DFT results

BiReO4 (Cmcm), uniaxially strained by -3% along [001] | DFT-LDA | maximum distance from Re to its first-shell neighbors 2.002 Å | mean transverse normal strain 0.772 %